Compound; Symmetry; Method; Result
Sc2ZrPd3; Cmmm; r²SCAN; "field gradient Vzz (Sc) 0.43 ×10²¹ V/m²; field gradient's asymmetry (Sc) 0.21; quadrupole coupling size (Sc) 2.29 MHz; highest NQR line (Sc) 0.489 MHz; field gradient Vzz (Zr) -0.98 ×10²¹ V/m²; field gradient's asymmetry (Zr) 0.67"
CaNi2Zn9; P6/mmm; r²SCAN; "reflectance (450 nm) 60 %; reflectance (550 nm) 62 %; reflectance (633 nm) 56 %; reflectance (650 nm) 56 %"
Be2MnBr6; Ibam; r2SCAN+U+rVV10; "nearest neighbours (Be–Br) 2.18 Å; nearest neighbours (Mn–Br) 2.52 Å"
Sn3SbSe2; Pnma; r2SCAN+rVV10; "mean Bader basin volume (Sn) 24.8 Å³; mean Bader basin volume (Sb) 32.4 Å³; mean Bader basin volume (Se) 30.6 Å³"
Ba2Y3Si2O8F5; Pba2; r2SCAN + spin-orbit coupling; "valence spin splitting 0.00 meV; conduction spin splitting 0.00 meV"
C2H5ClN4; P21/c; r2SCAN+rVV10; "electron mass (along c) 5.0 m_e; electron mass (along b) 6.7 m_e"
Nb6FeAl; Pm-3; r²SCAN; volume 17 Å³/atom
ordered VOI0.5Br0.5; Pmm2; r2SCAN+U+rVV10; "mean Bader charge (V) 1.82 e; mean Bader charge (O) -1.29 e; mean Bader charge (I) -0.47 e; mean Bader charge (Br) -0.59 e"
Ba2Ir3AgSn4; P-4m2; r²SCAN; "plasma frequency 3.33 eV; rms Fermi velocity 3.69 ×10⁵ m/s; resistivity times mean free path 18.0 ×10⁻¹⁶ Ω m²; lowest plasma frequency 1.85 eV; highest plasma frequency 3.86 eV; resistivity times mean free path along best axis 13.6 ×10⁻¹⁶ Ω m²"
Ni6Ga2B; Fm-3m; r²SCAN; "colour CIELAB (L*) 81; colour CIELAB (a*) 0.00; colour CIELAB (b*) 16; colour CIELAB (C*) 16"
SrCa5Mg3; P6_3/mcm; r²SCAN; "quadrupole coupling size (Mg) 4.15 MHz; highest NQR line (Mg) 1.24 MHz"
K2Hg3F8; C2/m; r²SCAN; "hole mass (along c) 3.3 m_e; hole mass (along b) 7.7 m_e"
Ta4MoS10; Cm; r2SCAN+rVV10; states at Fermi level with spin-orbit coupling 0.27 per eV per atom
TiNbB4; P6/mmm; r²SCAN; "nearest neighbours (B–B) 1.77 Å; nearest neighbours (Ti–B) 2.37 Å; nearest neighbours (Nb–B) 2.45 Å"
Ti6Sn2N; Fm-3m; r²SCAN; "reflectance (450 nm) 48 %; reflectance (550 nm) 51 %; reflectance (633 nm) 54 %; reflectance (650 nm) 54 %"
AgCrTe2; R3m; r2SCAN+rVV10; "shear modulus 20.2 GPa; Young's modulus 54.5 GPa; Poisson ratio 0.35; density 6.67 g/cm³; hydrostatic bulk modulus 57.9 GPa; universal anisotropy index 0.62"